Calculated properties

At the HSE06@PBE level, Sr2HfSnO6 (space group #123) shows a calculated direct band gap of 4.827 eV.
According to r²SCAN, InGaP2 (space group R3m) (on the lattice of InGaAs2) has a calculated band-gap energy of 0.5 eV. When unstrained InGaP2 (R3m) is measured, the band gap is 1.8 eV (spontaneously ordered sample, approximate value).
According to PBEsol, BaSrTi2O6 (space group #225) (+3% [111] uniaxial strain, lateral dimensions fixed) (remark: without LO-TO splitting) has an ω_max(Γ) of 751 cm^-1.
At the r²SCAN level, InSc3O6 (space group #6) (external pressure of 4 GPa) shows a maximum first-shell O–neighbour separation r_max of 2.284 Å and a volumetric strain of -2.280 %.
At the PBE level, FePt3 (space group P4/mmm) (+2.25% biaxial strain in the (001) plane) shows a calculated band-gap energy of 0.0 eV.
At the optB88-vdW level, TaWTe4 (space group P-6m2) (remark: doubtful: it includes the strain energy of another functional's geometry) shows a formation energy of -0.2 eV atom⁻¹.
According to r²SCAN, TiSi2O6 (space group #5) (under biaxial strain of +1% in the (100) plane) (remark: without LO-TO splitting) has an ω_max(Γ) of 1116 cm^-1.
According to PET-MAD-S 1.6 (machine-learned potential), wurtzite GaAs (space group #186) has a B0 of 63 GPa. Measurements on GaAs (zincblende, F-43m) find a bulk modulus of 75.5 GPa (300 K).
At the PBE+D3 level, BaSi6 (space group #63) shows a formation energy of -0.1 eV atom⁻¹.
At the r²SCAN level, Si2GeSn (space group #156) (under biaxial strain of -3% in the (0001) plane) shows an energy difference ΔE with respect to the unstrained lattice of 25.19 meV/atom and an average in-plane stress (tensile positive) of -5.774 GPa.
At the rVV10 level, GeIn3SbS7 (space group #156) shows a formation energy of -0.5 eV atom⁻¹.
At the PBE level, Sc6Ni16Si7 (space group Fm-3m) shows a calculated Eg sampled on the k-grid (possibly larger than the full-zone gap, set to 0 when less than 0.1 eV) of 0.00 eV.